First-principles data

[DFT-LDA] LaBi2 (P4/nmm) (remark: doubtful: it includes the strain energy of another functional's geometry): relative energy vs. the Cmcm polymorph = 89.88 meV atom⁻¹
[AM05] V3C (Pnma) (remark: doubtful: it includes the strain energy of another functional's geometry): relative energy vs. the Cmcm polymorph = 12.56 meV atom⁻¹
[SevenNet-l3i5 (machine-learned potential)] YC (F-43m): relative energy vs. the Cmcm polymorph = 501.6 meV atom⁻¹
[DFT-LDA] Hf3Fe (P4/mmm) (remark: doubtful: it includes the strain energy of another functional's geometry): relative energy vs. the Cmcm polymorph = 70.39 meV atom⁻¹
[DFT-LDA] NbIr2Co (P4/mmm) (remark: doubtful: it includes the strain energy of another functional's geometry): relative energy vs. the Cmcm polymorph = 15.14 meV atom⁻¹